First-principles data

HISS gives neutral interstitial nitrogen (N_i) in PtAu (P4/nmm) (36-atom simulation cell) a density of states within about 0.4 eV of the Fermi level of 0.404 states/eV per atom.

DFT (PBEsol) predicts that a tellurium dopant on an aluminum site (Te_Al) in MgAl2O4 (I4_1/amd) (site fraction 1/8) has a net spin moment of the cell of 0.999 μB and a largest spin moment on one atom of 0.337 μB.

DFT (PBEsol) predicts that Mg5AgSn4 (P4/mmm) has a lowest optical phonon at the zone centre (negative if imaginary) of 26.23 cm⁻¹.

HSE06 hybrid DFT gives a neutral H interstitial in ScZr4N (P-1) (36-atom cell) a density of states within about 0.4 eV of the Fermi level of 0.608 states/eV per atom.

HSE06 hybrid DFT predicts that a neutral platinum-on-zinc antisite defect (Pt_Zn) in WPt6Zn (P4/mmm) (32-atom simulation cell) has a density of states within about 0.4 eV of the Fermi level of 0.447 states/eV per atom.

revTPSS predicts that a neutral Ag-on-Pd antisite in Mg4RhPd2Ag (R-3m) (32-atom cell) has a density of states within about 0.4 eV of the Fermi level of 0.401 states/eV per atom.

DFT-LDA gives a neutral magnesium-on-antimony antisite defect (Mg_Sb) in BaMg2Sb2 (C2/c) (40-atom simulation cell) (remark: doubtful: a missing or small moment may come from starting with too little spin, or none) a net spin moment of the cell of 0.000 μB and a largest spin moment on one atom of 0.000 μB.

SevenNet-0 (machine-learned potential) predicts that La2SnPbO2 (P4mm) has a bulk modulus of 52 GPa.

DFT (PBEsol) gives the (100) surface of Sr2ZnWO6 (I4/m) (11.1 Å thin film) a surface energy of 1.10 J/m2.

LDA+U predicts that the (100) surface of MnAuO3 (P2_1/m) (17.8 Å thin film) (remark: not the ground state; doubtful: it includes the strain energy of another functional's geometry) has a surface energy of 1.81 J/m2.

r2SCAN+rVV10 predicts that the (010) surface of Y2BiSbO8 (Cmmm) (7.2 Å thin film) has an electron affinity of 6.27 eV.

DFT (PBEsol) gives a neutral antimony vacancy defect (Vac_Sb) in FrMnSb (P4/nmm) (24-atom cell, chemical potentials of the pure elements) a formation energy of 3.21 eV.

r2SCAN+SOC gives Sc substituting for Zr in ZrAgCu (P-6m2) (1 in 12) (remark: doubtful: it includes the strain energy of another functional's geometry) a substitution energy of -0.04 eV.

WC predicts that the (10-10) surface of PdAuSb2 (P-3m1) (11.1 Å thin film) (remark: doubtful) has a density of states within about 0.2 eV of the Fermi level of 0.470 states/eV per atom.

PET-MAD-S 1.6 (machine-learned potential) predicts that a lithium dopant on a gold site (Li_Au) in ZrAu (P4/mmm) (site fraction 1/16) has a substitution energy of 1.02 eV.

DFT-LDA gives the (100) surface of UIrSi3 (I4mm) (6.2 Å thin film) a work function of 4.44 eV.

rVV10 gives a 2D slab of Sn2TeSe6 (C2/m) (1 ML) an ionization energy of 5.85 eV.

Stillinger-Weber (force field) predicts that ordered Cd0.25Hg0.75S (Amm2) has an energy of mixing from HgS and CdS in the P42/mnm structure of -0.605 meV/atom.

HSE06 hybrid DFT predicts that a (100) film of SrScHfPt2 (about 9 Å thick, with Ni for the outermost Pt) has a largest spin moment on one atom of 0.285 μB.

WC gives the (110) surface of MoCoGa (F-43m) (11.8 Å thin film) a work function of 4.50 eV.

r2SCAN meta-GGA predicts that BeAg2SnTeS3 (P1) has a mean electron effective mass of 0.18 m_e.

r2SCAN meta-GGA predicts that InSbF6 (C2/m) has a lattice constant a of 10.03 Å, a lattice constant b of 6.041 Å and a lattice constant c of 5.791 Å.

MGGAC predicts that the (110) surface of RuCoGa2 (Fm-3m) (10.3 Å thin film) has a density of states within about 0.2 eV of the Fermi level of 0.488 states/eV per atom.

DFT (PBEsol) gives the (001) surface of Y4Ga2N (I4/mmm) (7.4 Å thin film) a work function of 2.85 eV.

PET-OMat-S (machine-learned potential) gives ordered Hf2Ge0.5Si0.5 (P4/mcc) a lowest optical phonon at the zone centre (negative if imaginary) of 94.54 cm⁻¹.

vdW-DF3-opt2 predicts that ZrTiCo2Ge2 (Pmn2_1) has a density of states within about 0.4 eV of the Fermi level of 0.753 states/eV per atom.

v2-sregTM gives the (100) surface of CaMnFeSi2 (I-4m2) (7.7 Å thin film) a net magnetic moment of 0.87 μB/atom.

SOGGA gives Ti4C2PSe (P-6m2) (remark: doubtful: it includes the strain energy of another functional's geometry) a formation energy of -1.13 eV/atom.

EV93 gives the (010) surface of In3GaN2As2 (Cm) (5.7 Å thin film) a calculated band gap of 0.78 eV.

PET-MAD-S 1.6 (machine-learned potential) predicts that Li3Ag2Cu (Amm2) has a formation energy of -0.07 eV/atom.

HSE06 hybrid DFT predicts that the (010) surface of Ga2SSe2 (Cm) (11.3 Å thin film) has a mean distance to the nearest neighbour of 2.309 Å, a distance between the film's outermost nuclei of 11.19 Å and a shortest distance between two atoms of 2.176 Å.

PET-OMat-S (machine-learned potential) predicts that a chlorine dopant on a carbon site (Cl_C) in Al4CO4 (Cmc2_1) (site fraction 1/4) has a substitution energy of 2.69 eV.